DFT results

1. orthorhombic CrZnN$_{2}$ (space group Pna2$_{1}$, No. 33): r2SCAN (remark: without LO-TO splitting) highest phonon wavenumber at q = 0 (without LO–TO splitting) 648 1/cm
2. monoclinic barium metavanadate (space group P2$_{1}$/c, No. 14): r2SCAN (remark: without LO-TO splitting) highest phonon wavenumber at q = 0 (without LO–TO splitting) 934 1/cm